First-principles data

At the WC level, Cu1 N2 Na5 (I4/mmm) (under uniaxial strain of -0.5% in the [001] direction) shows a computed E_gap of 0.0 eV.

According to LDA, Sr2BiTaO6 (C2/m) has a computed E_gap of 2.2 eV.

According to HSE06+D3, HfSeS4 (P2/m) has a volume per atom of 22 A^3/atom.

At the PET-MAD-S 1.6+D3(BJ) (machine-learned potential) level, Br1 Cu1 S1 Sr1 (P4/nmm) shows a frequency of the lowest Γ-point optical mode (negative values denote imaginary frequencies) of 37.44 cm-1.

According to HSE06, As1 Li3 O4 (P-43n) (biaxially strained by +1.5% in the (001) plane) has a volume per atom of 10 A^3/atom.

According to MS-B86bl, H6 Li1 Mn1 Tl2 (P-3m1) has a highest spin magnetic moment among all atomic sites of 2.025 Bohr magnetons.

At the LDA level, O1 P1 S1 (I4/mmm) shows a near-Fermi-level density of states (DOS, window half-width ≈ 0.2 eV) of 0.140 states/eV per atom.

At the r2SCAN level, KAu2P (I-42d) (+1.5% biaxial strain in the (001) plane) shows a volume per atom of 31 A^3/atom.

According to r²SCAN+D3(BJ), S8 Ta1 V2 W1 (Pmm2) (non-spin-polarized) has a volume per atom of 18 A^3/atom.

According to MACE-MPA-0 (machine-learned potential), Au2 Mn1 Se4 Si1 (I-42m) (remark: without LO-TO splitting) has a top zone-centre optical mode of 332 cm-1.

At the PBEsol level, Au1 Mg1 Sb1 (F-43m) (biaxially strained by -2% in the (001) plane) (remark: without LO-TO splitting) shows a top zone-centre optical mode of 212 cm-1.

At the LDA level, LaFe2Ga (P63/mmc) (on the lattice of LaFe2Si) shows a magnetization M of 0.7 μB per atom.

According to evGW0@PBEsol, PbGe4O9 (C2) (+3.6% uniaxial strain along [100], other dimensions held) has a computed minimum direct energy gap of 5.458 eV.

According to PBEsol, Ca1 Lu2 O4 (Fd-3m) has an enthalpy of formation of -3.4 eV atom⁻¹.

At the optB86b-vdW level, 1T-Nb2CS2 (P-3m1) (at 1 GPa) shows a near-Fermi-level density of states (DOS, window half-width ≈ 0.2 eV) of 0.294 states/eV per atom.

According to PBEsol, Ge3 Pb1 Si1 Sn1 (Cc) (remark: doubtful: it relaxed to a cell whose proportions differ from the given one's by over 8%) has a volume per atom of 27 A^3/atom.

At the LDA level, B1 W2 (I4/mcm) (under uniaxial strain of -1.5% in the [001] direction) shows a near-Fermi-level density of states (DOS, window half-width ≈ 0.2 eV) of 0.601 states/eV per atom.

According to MACE-MPA-0 (machine-learned potential), Au4MnS4 (I-42m) (remark: without LO-TO splitting) has a top zone-centre optical mode of 245 cm-1.

According to r2SCAN, ZnCuMo2O8 (P-1) (at 16 GPa) has a unit cell dimension a of 4.659 angstrom, a lattice parameter b of 5.360 angstrom, a unit cell dimension c of 6.020 angstrom, a density ρ of 6.216 g/cm3, a mean NN distance of 1.810 angstrom and a minimum first-shell coordination distance d_min of O of 1.750 angstrom.

At the PBEsol level, In1 Mg1 Ni1 Pt1 (F-43m) shows a frequency of the lowest Γ-point optical mode (negative values denote imaginary frequencies) of 103.9 cm-1.

At the r²SCAN+rVV10 level, C10H14FeN4O12 (P-1) (at a pressure of 2 GPa) shows a density ρ of 2.203 g/cm3, a mean NN distance of 1.138 angstrom and a volume strain εV of -6.635 %.

According to revM11, Cs3 Se1 Ta1 Te3 (R3m) has a computed E_gap of 6.6 eV.

At the LDA level, Cr1 Mo2 N4 Nb1 (P3m1) (P3m1 configuration, 4% heteroatomic pairs) (remark: doubtful: it includes the strain energy of another functional's geometry) shows an enthalpy of formation of -1.0 eV atom⁻¹.

According to HSE06, Na1 O8 Sc1 W2 (P-3m1) (same cell size and shape as NaAlW2O8) has a photon energy at which the absorption coefficient reaches 10 μm⁻¹ of 6.107 eV, a reflectivity at 589 nm of 9.097 %, an optical constant n at 589 nm of 1.864, an Im(ñ) at 589 nm of 0.000, an optical constant n at 193 nm of 2.646 and an Im(ñ) at 193 nm of 0.326.